{"compound": "CH3NH2* dissociation to CH3NH* + H* at the (10-11) surface of ruthenium", "method": "r²SCAN+rVV10//rev-vdW-DF2", "remark": "not checked against measurements", "reaction energy (each species adsorbed separately) [eV]": -0.55}
{"compound": "CH* decomposition to C* and H* over oxygen-covered Mo(110) (10.7 O adatoms per nm²)", "system": "1.12 nm² cell", "method": "RPBE//rev-vdW-DF2", "remark": "not checked against measurements; the layer rearranges into a lower form than its reference; the layer has a lower arrangement that the search missed", "reaction energy (each species adsorbed separately) [eV]": 0.08}